Computed values

Task: estimate the r2SCAN+rVV10 result for a free-standing ZrO2 slab (parent phase: tetragonal P42/nmc, orientation: (110), cation layers: 6) (indexing cell: 3.6 × 3.6 × 5.2 Å, surface substitution: O → 2 F, count on each face: 1 per 26 Å² cell) (remark: not checked against measurements; it may have no barrier to the lower form; only metastable).
Answer: cation interlayer relaxation Δd_1,2 vs. bulk (counted from the higher-E_vac surface) 2.1 %, cation interlayer relaxation Δd_2,3 vs. bulk (counted from the higher-E_vac surface) 0.0 %, cation interlayer relaxation Δd_3,4 vs. bulk (counted from the higher-E_vac surface) 0.4 %, cation interlayer relaxation Δd_4,5 vs. bulk (counted from the higher-E_vac surface) -0.1 % and cation interlayer relaxation Δd_5,6 vs. bulk (counted from the higher-E_vac surface) 2.4 %